Simulation summary

DFT-HSE06 gives V$_{2}$NbGa$_{2}$ (P4/mbm) (-1.6% [110] uniaxial strain) a theoretical energy band gap of 0.00 eV. DFT-PBEsol gives MgCdS2 (P3m1) (+2% biaxial strain in the (10-10) plane, other dimensions held) a theoretical energy band gap of 1.71 eV. HSE06+D3 gives LaLuCl2Br4 (C2) a theoretical energy band gap of 5.39 eV. HSE06+D3(BJ) gives NbOBrI$_{2}$ (C2/m) (+1% (010) biaxial strain, out-of-plane dimension fixed) a theoretical energy band gap of 1.41 eV.